Calculated properties

## MgZn4Te5 (I-4)
DFT (r2SCAN) results
magnetic moment: 0.00 μB per atom

## ScGaTe₃ (Cmc2₁, #36)
r2SCAN+rVV10 results
lattice thermal conductivity in its best direction at 300 K by the Boltzmann equation in r2SCAN: 5.70 W/(m K)

## Th₅As₄Se (105) surface (Immm, #71)
DFT (r2SCAN) results
surface energy: 0.85 J/m²

## Ta7Mo5 (P4/mmm)
phonons alone in r2SCAN, at 300 K results
mean free path of electrons at 300 K in r2SCAN: 7.7 nm

## Ta₇B₄C₄ (001) surface (Immm, #71)
DFT (r2SCAN) results
surface energy: 1.67 J/m²

## Ca₂Cu(PO₄)₂ (C2/m, #12)
r2SCAN+U results
formation energy: -2.75 eV per atom

## Sn3GeO5 (P21)
r2SCANh results
formation energy: -1.45 eV per atom

## Ge₂Se (Cmcm, #63)
optB86b-vdW results
formation energy: -0.09 eV per atom